Lu2Ni3B6 [Cmmm] by r2SCAN meta-GGA → μ0M 0.046 T, degree of spin polarisation at the Fermi energy 10 %
francium cerium fluoride Fr3CeF6 [C2/m, no. 12] by r2SCAN+U → μ0M 0.044 T
sodium lithium chromium chloride NaLiCrCl6 [P312, no. 149] by r2SCAN+U → μ0M 0.12 T, degree of spin polarisation at the Fermi energy 100 %
ferrobustamite (Ca5FeSi6O18) by r2SCAN+U → μ0M 0.12 T
rubidium lithium vanadium chloride Rb2LiVCl6 [C2/m, no. 12] by r2SCAN+U → μ0M 0.093 T
potassium cerium plutonium sulfide K2CePu2S6 [C2/m, no. 12] by r2SCAN+rVV10 → μ0M 0.36 T, degree of spin polarisation at the Fermi energy 100 %
Hf2Zn3Al [P63/mmc] by r2SCAN meta-GGA → μ0M 0.19 T, degree of spin polarisation at the Fermi energy -17 %
potassium sodium mercury fluoride K2NaHgF6 [P21/c, no. 14] by r2SCAN meta-GGA → μ0M 0.072 T
NiMn2Ti3(PO4)6 [R3] by r2SCAN+U → μ0M 0.32 T
lead manganese chloride Pb5Mn3Cl16 [Cm, no. 8] by r2SCAN+U+rVV10 → μ0M 0.083 T
plutonium oxide Pu2O5 [C2/c, no. 15] by r2SCAN meta-GGA → μ0M 0.62 T
intermetallic CoRh3Al4 [P4/mmm, no. 123] by r2SCAN meta-GGA → μ0M 0.058 T, degree of spin polarisation at the Fermi energy 24 %
intermetallic YHfFe10 [Pmmm, no. 47] by r2SCAN meta-GGA → μ0M 1.60 T, degree of spin polarisation at the Fermi energy -45 %
intermetallic La3Cu2Sn2 [Immm, no. 71] by r2SCAN meta-GGA → μ0M 0.048 T, degree of spin polarisation at the Fermi energy 43 %
intermetallic Ca8MgZn2 [C2/m, no. 12] by r2SCAN meta-GGA → μ0M 0.004 T, degree of spin polarisation at the Fermi energy 19 %
intermetallic La2Mg [I4/mmm, no. 139] by r2SCAN meta-GGA → μ0M 0.089 T, degree of spin polarisation at the Fermi energy 16 %
intermetallic Ni4Pt [I4/m, no. 87] by r2SCAN meta-GGA → μ0M 0.70 T, degree of spin polarisation at the Fermi energy -74 %
barium rhodium ruthenium oxide Ba20RhRu11O48 [Pm, no. 6] by r2SCAN meta-GGA → μ0M 0.030 T, degree of spin polarisation at the Fermi energy 40 %
C22H42N4NiO6 [P-1, no. 2] by r2SCAN+rVV10 → μ0M 0.041 T
intermetallic La2Y2Co [C2/m, no. 12] by r2SCAN meta-GGA → μ0M 0.028 T, degree of spin polarisation at the Fermi energy -4 %
C30H30Gd2N2O16 [P-1, no. 2] by r2SCAN+rVV10 → μ0M 0.21 T
intermetallic Fe2Rh3 [I4/mmm, no. 139] by r2SCAN meta-GGA → μ0M 1.69 T, degree of spin polarisation at the Fermi energy -17 %
nickel gold selenide Ni5AuSe8 [F-43m, no. 216] by r2SCAN meta-GGA → μ0M 0.065 T, degree of spin polarisation at the Fermi energy 61 %
TlCuNpBr6 [P-31c] by r2SCAN+U+rVV10 → μ0M 0.12 T
lead manganese bromide PbMnBr6 [P-31m, no. 162] by r2SCAN+U+rVV10 → μ0M 0.13 T
C15 titanium diberyllide by r2SCAN meta-GGA → μ0M 0.44 T, degree of spin polarisation at the Fermi energy 43 %
ZnCrVO4 [Imma] by r2SCAN+U → μ0M 0.16 T
rubidium sodium titanium fluoride Rb2NaTi3F12 [P21/m, no. 11] by r2SCAN+U → μ0M 0.083 T
intermetallic Ca8Zn2In [Imm2, no. 44] by r2SCAN meta-GGA → μ0M 0.033 T, degree of spin polarisation at the Fermi energy -63 %
intermetallic Rh9PdPt2 [P4/mmm, no. 123] by r2SCAN meta-GGA → μ0M 0.15 T, degree of spin polarisation at the Fermi energy 7 %
potassium barium actinium fluoride K2BaAcF8 [I-4m2, no. 119] by r2SCAN meta-GGA → μ0M 0.051 T, degree of spin polarisation at the Fermi energy -100 %
europium palladium germanide Eu2PdGe [Amm2, no. 38] by r2SCAN meta-GGA → μ0M 1.58 T, degree of spin polarisation at the Fermi energy 63 %